DFT results

Within DFT-PBEsol, face-centered cubic Rh (+2.4% uniaxial strain along [111]) is found to have a DOS near E_F (about ±0.2 eV) of 1.333 states/eV per atom, an average v_F of 5.965 10⁵ m/s, an energy relative to the unstrained structure of 12.07 meV atom⁻¹ and an applied uniaxial stress (σ > 0 for tension) of 11.73 GPa.
Co₂PtNi (Pmma) (at 8 GPa) was studied in vdW-DF, where its DOS near E_F (about ±0.2 eV) equals 1.061 states/eV per atom, its spin polarization near E_F equals -49.54 % and its maximum local spin moment equals 1.676 Bohr magnetons.
Within rev-vdW-DF2, W₂SnS₆ (P3m1) is found to have a DOS near E_F (about ±0.2 eV) of 0.088 states/eV per atom.
Pt₄PdNi₅ (P4/mmm) was studied in DFT-r2SCAN, where its DOS near E_F (about ±0.2 eV) equals 1.056 states/eV per atom, its spin polarization near E_F equals -67.26 %, its maximum local spin moment equals 0.960 Bohr magnetons and its orbital moment of the most magnetic element equals 0.055 Bohr magnetons.
BaMoS₃ (Pm3̄m) was studied in DFT-PBEsol, where its DOS near E_F (about ±0.2 eV) equals 0.525 states/eV per atom and its elastic modulus C44 equals 38.77 GPa.
Sr₂NiPd (P6₃/mmc) was studied in DFT-r2SCAN, where its DOS near E_F (about ±0.2 eV) equals 0.562 states/eV per atom, its spin polarization near E_F equals -6.24 %, its polycrystalline shear modulus in the Voigt-Reuss-Hill approximation equals 11.13 GPa, its VRH-averaged elastic modulus E equals 29.36 GPa, its elastic modulus C11 equals 70.60 GPa and its elastic modulus C12 equals 29.70 GPa.
Within DFT (LDA), ZrCrIr₆ (P4/mmm) (on the lattice of VCrIr6) is found to have a DOS near E_F (about ±0.2 eV) of 0.610 states/eV per atom, a spin polarization near E_F of 14.15 %, a maximum local spin moment of 0.452 Bohr magnetons, a magnetocrystalline anisotropy per atom (positive favours an easy axis over an easy plane) of -0.038 meV atom⁻¹, an E_MCA/V (easy axis positive) of -0.459 MJ/m³ and an orbital moment of the most magnetic element of 0.002 Bohr magnetons.
WTa2Mo2C5 (R3m) was studied in LAK, where its DOS near E_F (about ±0.2 eV) equals 0.444 states/eV per atom.
Within DFT-HSE06, TiPtSn (P6₃/mmc) is found to have a DOS near E_F (about ±0.2 eV) of 0.550 states/eV per atom.
Hf₂ScN (P6₃/mmc) (+3% biaxial strain in the (10-10) plane) was studied in DFT-r2SCAN, where its DOS near E_F (about ±0.2 eV) equals 0.935 states/eV per atom and its average in-plane stress (tensile positive) equals 7.293 GPa.
Ti3HfC4 (Cmmm) was studied in AM05, where its DOS near E_F (about ±0.2 eV) equals 0.154 states/eV per atom.
Within DFT-r2SCAN, Co3Pd2Si5 (P4/mmm) (on the lattice of Co3Ni2Si5) is found to have a DOS near E_F (about ±0.2 eV) of 0.572 states/eV per atom, a polycrystalline shear modulus in the Voigt-Reuss-Hill approximation of 63.28 GPa, a VRH-averaged elastic modulus E of 178.3 GPa, an elastic modulus C11 of 364.2 GPa, an elastic modulus C12 of 290.4 GPa and an elastic modulus C13 of 310.6 GPa.
Within HLE17, IrAg₇ (Fm3̄m) (at 9 GPa) is found to have a DOS near E_F (about ±0.2 eV) of 0.288 states/eV per atom.
Ir₃Ni (P4/mmm) (on the lattice of Pt3Ni) was studied in WC, where its DOS near E_F (about ±0.2 eV) equals 1.296 states/eV per atom and its average v_F equals 3.656 10⁵ m/s.
Within DFT-HSE06, BiHfZr₂N₄ (P2/m) is found to have a DOS near E_F (about ±0.2 eV) of 0.291 states/eV per atom.
Within DFT-PBEsol, Sb4S2SeTe3 (Imm2) is found to have a DOS near E_F (about ±0.2 eV) of 0.506 states/eV per atom.
Ni₃Pt (P6₃/mmc) (on the lattice of Ni3Fe) was studied in optPBE-vdW, where its DOS near E_F (about ±0.2 eV) equals 1.685 states/eV per atom, its spin polarization near E_F equals -61.00 % and its maximum local spin moment equals 0.602 Bohr magnetons.
Within DFT-PBEsol, Hf₂Ge (I4/mcm) (-1.6% biaxial strain in the (110) plane) is found to have a DOS near E_F (about ±0.2 eV) of 0.404 states/eV per atom and an average in-plane stress (tensile positive) of -4.910 GPa.
Within DFT-PBEsol, Ti₄N₅ (I4/m) (+3.6% shear strain between [110] and [001]) is found to have a DOS near E_F (about ±0.2 eV) of 0.222 states/eV per atom, an energy relative to the unstrained structure of 6.637 meV atom⁻¹ and a τ of 5.870 GPa.
Within DFT (LDA), Zn4NiAuGa2 (P4/mmm) is found to have a DOS near E_F (about ±0.2 eV) of 0.358 states/eV per atom.
Sc₂PdSb₃ (P4̄m2) (-1.5% biaxial strain in the (001) plane) was studied in DFT-PBEsol, where its DOS near E_F (about ±0.2 eV) equals 0.609 states/eV per atom, its energy relative to the unstrained structure equals 4.593 meV atom⁻¹ and its average in-plane stress (tensile positive) equals -2.362 GPa.
Within BEEF-vdW, V3NiN (Pm-3m) (on the lattice of V3PtN) is found to have a DOS near E_F (about ±0.2 eV) of 1.073 states/eV per atom, a polycrystalline shear modulus in the Voigt-Reuss-Hill approximation of 79.07 GPa, a VRH-averaged elastic modulus E of 207.4 GPa, an elastic modulus C11 of 325.2 GPa, an elastic modulus C12 of 112.6 GPa and an elastic modulus C44 of 64.76 GPa.
Ta₈Co (I4/mmm) (-3% biaxial strain in the (001) plane) was studied in DFT-r2SCAN, where its DOS near E_F (about ±0.2 eV) equals 0.799 states/eV per atom, its energy relative to the unstrained structure equals 30.31 meV atom⁻¹ and its average in-plane stress (tensile positive) equals -9.917 GPa.
Within PBEsol+SOC, Ni₇Au₂ (P3̄1m) is found to have a DOS near E_F (about ±0.2 eV) of 1.703 states/eV per atom, a maximum local spin moment of 0.600 Bohr magnetons and a maximum absolute site-resolved orbital moment m_orb of 0.053 Bohr magnetons.